MACE-MPA-0 (machine-learned potential) gives a (001)-oriented tetragonal LaNbO4 surface (I41/a) (film 14.7 angstroms in thickness) a specific surface energy of 0.68 J/m^2. DFT-PBEsol gives a 2D form of W2Mo2SeS3Te4 an electron band mass of 0.54 m₀. DFT-r2SCAN gives a (11-20)-oriented trigonal ordered Sn1.5Ge0.5C surface (P3m1) (film 7.5 angstroms in thickness) a conduction band minimum below the vacuum level of 4.15 eV. DFT-PBE gives a Li atom occupying a Si lattice site (next to 1 C) in cubic Si7C (P-43m) (1 of 28 replaced) a substitution energy E_sub of 0.73 eV.